First-principles data

[LC-ωPBE-D3(BJ)/SMD//B3LYP-D4] Ga–P bond cleavage in Ga(OH)2(H2O)-PH2 (a cluster model of GaP) by H3PO4 in aqueous solution, 1 additional explicit water molecule(s), 1 M etchant, pathway starting with coordination of the new group to the metal (remark: this method missed its lab check; the change with temperature is unreliable; the metal has fewer neighbors than in many solids, so may react far more easily than its film; the metal may hold too few waters; ωB97M-V's barriers on metals are below measured ones): log10 of the reaction rate per bond in 1/s from the Eyring equation at 80 °C with 1 M etchant = 6.0, log10 of the reaction rate per bond in 1/s from the Eyring equation at 160 °C with 1 M etchant = 7.4
[LC-ωPBE-D3(BJ)/SMD//B3LYP-D4] HOCl oxidation of the Si–H bond of the Si model cluster Si(SiH3)3–H in water, single-step oxidation in 1 M etchant, 3 extra water molecules treated explicitly (remark: this method missed its lab check; the change with temperature is unreliable; only the oxidant's O transfer was searched, and its Cl transfer may be much faster): log10 of the reaction rate per bond in 1/s from the Eyring equation at 80 °C with 1 M etchant = -12.7
[LC-ωPBE-D3(BJ)/SMD//B3LYP-D4] Si–O bond cleavage in SiH(GeH3)2-OH (a cluster model of SiGe) by HF in aqueous solution, explicit solvation by 3 further H2O, 1 mol dm⁻³ etchant, by an associative mechanism (remark: this method missed its lab check; the change with temperature is unreliable): log10 of the reaction rate per bond in 1/s from the Eyring equation at 80 °C with 1 M etchant = 2.5
[ωB97M-V/C-PCM//B3LYP-D4] cleavage of the Si–C bond in Si(OSiH3)2(OH)-CH3, a molecular model of low-k organosilicate glass, by aqueous H3PO4, direct reaction in 1 M etchant without forming an adduct, 3 extra explicit solvent waters (remark: this method missed its lab check; the change with temperature is unreliable): log10 of the reaction rate per bond in 1/s from the Eyring equation at 80 °C with 1 M etchant = -17.8, log10 of the reaction rate per bond in 1/s from the Eyring equation at 160 °C with 1 M etchant = -14.3